First-principles data

Within r2SCAN+rVV10, AlEt3 adsorbed on fluorinated monoclinic HfO2(001), with 7.6 bridging F per nm² (0.95 intact molecules per nm²) (remark: not checked against measurements; one of several forms of this termination; counts from the monomer, though the vapour can be largely dimers; the surface is metastable, as it has a lower form) is found to have an electronic adsorption energy ΔE_ads, exothermic negative of -2.09 eV.
Within RPBE-D3//r2SCAN+rVV10, HfCp2Cl2 adsorbed on diamond(100)-(2×1), with one H on each dimer atom (0.99 intact molecules per nm²) (remark: not checked against measurements) is found to have an electronic adsorption energy ΔE_ads, exothermic negative of -0.61 eV.